According to a calculation of masses (PBEsol's bands fitted to HSE06's, with spin-orbit coupling), WSeS in P-3m1 has a complexity factor of the electrons in HSE06 of 5.9, a density-of-states mass of the electrons in HSE06 of 2.01 mₑ, an electron mass in HSE06, in the lightest direction of 0.57 mₑ, an electron mass in HSE06, in the heaviest direction of 0.63 mₑ, a least vertical distance from the electrons' band to the next, near its edge, in HSE06 of 0.04 eV and an assured complexity factor of the electrons in HSE06 of 5.8.

According to a calculation of masses (PBEsol's bands fitted to HSE06's, without spin-orbit coupling), YHSe in P-6m2 has a complexity factor of the electrons in HSE06 of 1.1, a density-of-states mass of the electrons in HSE06 of 0.28 mₑ, an electron mass in HSE06, in the lightest direction of 0.20 mₑ, an electron mass in HSE06, in the heaviest direction of 0.55 mₑ, a least vertical distance from the electrons' band to the next, near its edge, in HSE06 of 2.05 eV and an assured complexity factor of the electrons in HSE06 of 1.1.

According to DFT-HSE06, CaGa2N2 in P63/mmc has a complexity factor of the electrons in HSE06 of 1.0, a density-of-states mass of the electrons in HSE06 of 0.21 mₑ, an electron mass in HSE06, in the lightest direction of 0.17 mₑ, an electron mass in HSE06, in the heaviest direction of 0.25 mₑ, a least vertical distance from the electrons' band to the next, near its edge, in HSE06 of 1.13 eV and an assured complexity factor of the electrons in HSE06 of 1.0.

At the a calculation of masses (PBEsol's bands fitted to HSE06's, without spin-orbit coupling) level, ZnGe2As2S2 in P-3m1 shows a complexity factor of the electrons in HSE06 of 8.2, a density-of-states mass of the electrons in HSE06 of 1.22 mₑ, an electron mass in HSE06, in the lightest direction of 0.26 mₑ, an electron mass in HSE06, in the heaviest direction of 0.44 mₑ, a least vertical distance from the electrons' band to the next, near its edge, in HSE06 of 0.70 eV and an assured complexity factor of the electrons in HSE06 of 8.2.